DFT results

Compound; Symmetry; Case; Method; Remark; Electron work function [eV]; measured
MnP-type PdSn; -; (010) surface, 3.9 Å film; DFT-PBEsol; -; 4.60; -
In2AsSb; No. 166; (11-20) surface, 4.1 Å film; DFT-PBE; -; 4.69; -
ScS; -; (001)-oriented film, about 8 Å thick; DFT-PBEsol; -; 2.87; -
BAs; -; neutral B-site vacancy (VB) in a sheet, 32-atom cell; RPBE+D3; doubtful; 4.97; -
ZrSiSe; P4/nmm; (100) surface, 9.0 Å film; DFT-r2SCAN; -; 4.58; -
HfSn3Te8; -; sheet; DFT-PBEsol; -; 5.08; -
ZrN; P63/mmc; (10-10) surface, 11.1 Å film; DFT (LDA); -; 3.60; ZrN (Fm-3m): work function = 3.9 eV
Si-II; -; (001) surface, 10.6 Å film; DFT (LDA); -; 4.56; Si (Fd-3m): work function = 4.85 eV (single crystal, (001) face, 2x1 reconstructed clean surface)
PtCuAl4; I422; (100) surface, 12.3 Å film; DFT-PBE; -; 4.27; -
VSe2; -; two-dimensional crystal; DFT-HSE06; doubtful: this k-mesh is coarse for a metal; 4.87; -
KMnP; No. 129; (100) surface, 7.6 Å film; DFT-PBE; not the ground state; 3.04; -
rock-salt YBi; Fm-3m; (001) surface, 19.0 Å film; RPBE; -; 3.88; -